Simulation summary

| compound | case | functional | intrinsic atomic orbital charge on Co [e] | mean intrinsic atomic orbital charge per ethylenediamine ligand [e] | mean intrinsic atomic orbital charge per water ligand [e] | intrinsic atomic orbital charge on the most positive H [e] |
|---|---|---|---|---|---|---|
| [Co(C<sub>2</sub>H<sub>8</sub>N<sub>2</sub>)<sub>2</sub>(H<sub>2</sub>O)<sub>2</sub>]3+ (solvent: water) | octahedral, singlet, ligand bound by 4 amine N; ligand, in any protonation state: ethylenediamine | ωB97M-V/SMD//B3LYP-D4 with no outer waters | 1.32 | 0.66 | 0.18 | 0.449 |